Simulation summary

At the B2GP-PLYP-D3(BJ)//ωB97X-D3(BJ) level, gaseous Zr(GeH3)Cl3 (name: trichloro(germyl)zirconium) (remark: not checked against measurements) shows an adiabatic ionization energy (the cation is rearranged) of 8.82 eV.
At the ωB97M-V//ωB97X-D3(BJ) level, gaseous V(SMe)3 (name: tris(methanethiolato)vanadium) (remark: not checked against measurements) shows an adiabatic ionization energy (the cation is rearranged) of 7.46 eV.